At the r²SCAN ΔSCF on HSE06 geometries level, the mean line of the regular Hf atoms inside the orthorhombic HfO2 in a stack of orthorhombic HfO2(100) on amorphous Al2O3 (remark: one small model of the interface) shows a difference of the Hf 4f binding energy from that of gaseous HfF4 (the solid's counted from the valence band maximum of orthorhombic HfO2, and the gas's from the vacuum level) of -10.82 eV.